Simulation summary

Formula, Symmetry, Theory, Calculated band gap [eV], expt.
wurtzite beryllium oxide, "P63mc, No. 186", GW (G0W0@LDA), 10.6, band gap = 10.6 eV
zinc-blende gallium nitride, "F-43m, No. 216", GW (G0W0@PBE), 2.7, "band gap = 3.3 eV (zincblende, low temperature)"